{"formula": "amorphous In-Ga mixed oxide with a molar In-to-Ga ratio of 1:5", "case": "O atom (bonded to 3 Ga; 2.49 Å from the defect) at interstitial H (charge -1; as a hydroxyl; nearest metals Ga at 2.6 Å, Ga at 2.6 Å, Ga at 2.8 Å, Ga at 2.8 Å and In at 3.0 Å)", "xc": "LAK on r²SCAN geometries", "remark": "such values missed their lab check; a learned potential made the glass; the structure isn't a minimum in HSE06; metals trap two of the electrons, and in HSE06 such forms are almost never as stable as charge +1; includes a lasting rearrangement of the glass", "C_Q(¹⁷O) [MHz]": 4.06}
{"formula": "amorphous In-Zn mixed oxide with a molar In-to-Zn ratio of 2:1", "case": "O atom (bonded to 3 In; 2.52 Å from the defect) at an O vacancy holding one H (charge -1; as H on metal; the missing O was bonded to 4 In; nearest metals In at 1.7 Å, In at 2.4 Å, In at 2.5 Å, In at 2.5 Å and Zn at 2.8 Å)", "xc": "r²SCAN", "remark": "such values missed their lab check; a learned potential made the glass; it may ionize in a larger cell; metals trap two of the electrons, and in HSE06 such forms are almost never as stable as charge +1; includes a lasting rearrangement of the glass", "C_Q(¹⁷O) [MHz]": 3.62, "ηQ": 0.21}
{"formula": "amorphous Ga-Zn mixed oxide with a molar Ga-to-Zn ratio of 1:1", "case": "O atom (bonded to 2 Ga and 1 Zn at 1.87 to 2.02 Å), no defects, quench #6", "xc": "HSE06 on r²SCAN geometries", "remark": "such values missed their lab check; a learned potential made the glass", "C_Q(¹⁷O) [MHz]": 5.77}
{"formula": "amorphous oxide with a metal composition of In:Ga:Zn = 2:3:1", "case": "O atom (bonded to 1 In, 2 Ga and 1 Zn; 3.41 Å from the defect) at interstitial H (charge +1; as a hydroxyl; nearest metals Zn at 2.5 Å, In at 2.7 Å, Zn at 2.7 Å, In at 2.8 Å and Ga at 3.1 Å)", "xc": "LAK on r²SCAN geometries", "remark": "such values missed their lab check; a learned potential made the glass; includes a lasting rearrangement of the glass", "C_Q(¹⁷O) [MHz]": -2.85}
{"formula": "amorphous In-Ga mixed oxide with a molar In-to-Ga ratio of 2:1", "case": "O atom (bonded to 2 In and 1 Ga at 1.80 to 2.17 Å), no defects, quench #7", "xc": "r²SCAN", "remark": "such values missed their lab check; a learned potential made the glass", "C_Q(¹⁷O) [MHz]": 5.48, "ηQ": 0.14}
{"formula": "amorphous In-Ga-Zn oxide (In:Ga:Zn = 3:2:1)", "case": "O atom (bonded to 2 In and 1 Ga at 1.86 to 2.10 Å), defect-free, quenched sample 5", "xc": "r²SCAN", "remark": "such values missed their lab check; a learned potential made the glass", "C_Q(¹⁷O) [MHz]": 5.31, "ηQ": 0.42}
{"formula": "amorphous phase of InGaZnO4 (3 K/ps quench)", "case": "O atom (bonded to 1 In and 2 Ga; 3.41 Å from the defect) at an O vacancy holding one H (charge +1; as H on metal; the missing O was bonded to 1 In, 1 Ga and 1 Zn; nearest metals Zn at 1.8 Å, In at 2.0 Å, Ga at 2.5 Å, Ga at 3.3 Å and In at 3.7 Å)", "xc": "r²SCAN", "remark": "such values missed their lab check; a learned potential made the glass", "C_Q(¹⁷O) [MHz]": 5.54, "ηQ": 0.45}
{"formula": "amorphous Ga-Zn mixed oxide with a molar Ga-to-Zn ratio of 5:1", "case": "O atom (bonded to 2 Ga and 1 Zn at 1.83 to 1.99 Å), no defects, quench #4", "xc": "HSE06 on r²SCAN geometries", "remark": "such values missed their lab check; a learned potential made the glass", "C_Q(¹⁷O) [MHz]": 5.73}
{"formula": "amorphous oxide with a metal composition of In:Ga:Zn = 1:4:1", "case": "O atom (bonded to 3 Ga; 3.02 Å from the defect) at interstitial H (charge +1; as a hydroxyl; nearest metals Ga at 2.4 Å, Ga at 2.4 Å, Ga at 2.8 Å, Zn at 2.9 Å and Ga at 3.0 Å)", "xc": "LAK on r²SCAN geometries", "remark": "such values missed their lab check; a learned potential made the glass; the sign means little, as η is near 1", "C_Q(¹⁷O) [MHz]": -2.99}
{"formula": "amorphous In-Zn mixed oxide with a molar In-to-Zn ratio of 5:1", "case": "O atom (bonded to 3 In and 1 Zn; 2.96 Å from the defect) at an O vacancy holding one H (charge +1; as H on metal; the missing O was bonded to 1 In and 2 Zn; nearest metals Zn at 1.8 Å, Zn at 1.9 Å, In at 2.0 Å, In at 3.2 Å and In at 3.7 Å)", "xc": "r²SCAN", "remark": "such values missed their lab check; a learned potential made the glass", "C_Q(¹⁷O) [MHz]": 1.87, "ηQ": 0.17}
{"formula": "amorphous In-Ga mixed oxide with a molar In-to-Ga ratio of 1:2", "case": "O atom (bonded to 1 In and 2 Ga; 3.08 Å from the defect) at interstitial H (charge -1; as H on metal; nearest metals Ga at 1.5 Å, Ga at 2.5 Å, Ga at 3.0 Å, Ga at 3.1 Å and Ga at 3.3 Å)", "xc": "LAK on r²SCAN geometries", "remark": "such values missed their lab check; a learned potential made the glass; usually not the lowest form at this charge", "C_Q(¹⁷O) [MHz]": 5.26}
{"formula": "amorphous In-Zn mixed oxide with a molar In-to-Zn ratio of 1:2", "case": "O atom (bonded to 2 In and 2 Zn; 3.20 Å from the defect) at interstitial H (charge -1; as a hydroxyl; nearest metals Zn at 2.4 Å, In at 2.5 Å, Zn at 2.6 Å, In at 2.7 Å and Zn at 2.7 Å)", "xc": "HSE06 on r²SCAN geometries", "remark": "such values missed their lab check; a learned potential made the glass; it may ionize in a larger cell; metals trap two of the electrons, and in HSE06 such forms are almost never as stable as charge +1", "C_Q(¹⁷O) [MHz]": 2.55}
{"formula": "amorphous Ga-Zn mixed oxide with a molar Ga-to-Zn ratio of 2:1", "case": "O atom (bonded to 2 Ga at 1.78 to 1.79 Å), no defects, quench #4", "xc": "r²SCAN", "remark": "such values missed their lab check; a learned potential made the glass", "C_Q(¹⁷O) [MHz]": 4.45, "ηQ": 0.80}
{"formula": "Ga2O3 in the amorphous phase", "case": "O atom (bonded to 3 Ga at 1.82 to 1.93 Å) (the highest in coupling of 3 such), no defects, quench #5", "xc": "r²SCAN", "remark": "such values missed their lab check; a learned potential made the glass", "C_Q(¹⁷O) [MHz]": 6.17, "ηQ": 0.33}